Computed values

- MeSH adsorbed on bare TiN(100), 0.86 intact molecules per nm²: vdW-DF2 closest bonding distance of adsorbate S to surface Ti 2.78 Å
- H₂S on unpassivated, bare Ti(0001), 0.84 intact molecules per nm²: vdW-DF2 (remark: at best metastable, as a reacted form is lower in r2SCAN+rVV10) closest bonding distance of adsorbate S to surface Ti 2.58 Å